At the PBEsol+D3 level, a neutral Te-on-S antisite defect (site 1 of 2) in a sheet of In₄S₂Se₃Te (20 atoms per supercell) (remark: doubtful) shows an ionization energy of 5.54 eV.

According to DFT-PBEsol, the (110) surface of Zn3S2Se in Cmc21 (7.6 Å film) has an ionization energy of 6.05 eV.

At the DFT (LDA) level, a Cs₃I₅Rb₂(100) slab in C2/m (22.9 Å thin film) shows an ionization energy of 4.94 eV.

At the r2SCAN+rVV10 level, a Pb₃Se₅Sn₂(001) slab in Immm (10.7 Å thin film) shows an ionization energy of 4.88 eV.